DFT results

## bare Co(0001) versus amorphous SiO2 with 4.1 OH per nm², initial uptake of HfCl4 after the inhibitor butanal (100 Pa; a full layer wherever it stays), precursor at 10 Pa
transition-state theory on r²SCAN+rVV10 (no better than guessing on published processes) results
remark: this method missed its lab check on sticking probabilities; first steps on ideal surfaces, not a film's selectivity; one patch of a glass that a learned potential made; the limits are for a further step that takes 1 s or no time; the slab has a lower form; this approach missed its lab check on selectivity; uptake on Co(0001) is rough
lower bound on log10(r_uptake on Co(0001) / r_uptake on SiO2) at 150 °C: -41.4
lower bound on log10(r_uptake on Co(0001) / r_uptake on SiO2) at 250 °C: -36.8
lower bound on log10(r_uptake on Co(0001) / r_uptake on SiO2) at 350 °C: -33.7
maximum log10 ratio of uptake rates, Co(0001) over SiO2, at 150 °C (upper bound): -33.6
maximum log10 ratio of uptake rates, Co(0001) over SiO2, at 250 °C (upper bound): -28.0
maximum log10 ratio of uptake rates, Co(0001) over SiO2, at 350 °C (upper bound): -24.2